First-principles data

formula	symmetry	functional	single-crystal elastic constant C11 [GPa]	single-crystal elastic constant C12 [GPa]	single-crystal elastic constant C13 [GPa]	single-crystal elastic constant C33 [GPa]	single-crystal elastic constant C44 [GPa]	single-crystal elastic constant C15 [GPa]
O6 Sr1 Te1 V1	P-31c, No. 163	r²SCAN	235	122	52.2	111	38.3	19.8